Calculated properties

r²SCAN run on La₂Ag₂O₅ in C2/m, No. 12, (100) face, 12.3 Å film (remark: doubtful) finished: work function φ = 4.77 eV
r²SCAN run on In₆GaAs₇ in Cm, No. 8, Al-for-In substitution (Al_In) (site 6 of 6), 1 in 18 finished: ΔE_sub = -0.46 eV
GGA-PBEsol run on RbCaH₃ in Pm3̄m, No. 221, Y-for-Ca substitution (Y_Ca), 12.5% Y (remark: doubtful) finished: total spin moment ms of the cell = 0.333 μ_B, largest local spin magnetic moment μ_spin = 0.049 μ_B
GGA-PBEsol run on NbAu₂ in P6/mmm, No. 191, (101̄0) face, 12.0 Å film finished: work function φ = 5.40 eV